DFT results

Task: estimate the rVV10 result for ordered RuCl1.5Br1.5 (Amm2, No. 38).
Answer: unit-cell parameter a 5.813 Å, cell length b 10.81 Å and cell parameter along the c axis 6.257 Å

Q: What does DFT-PBE give for Zn on the Sn site in SnHgMn2 (Pmmm, No. 47) (substitution level 1/8)?
A: The unit-cell parameter a is 3.080 Å, the cell length b is 3.795 Å, the cell parameter along the c axis is 6.079 Å, the avg. dopant–NN distance (12 neighbors) is 2.867 Å and the volumetric strain based on volume per atom is -1.515 %.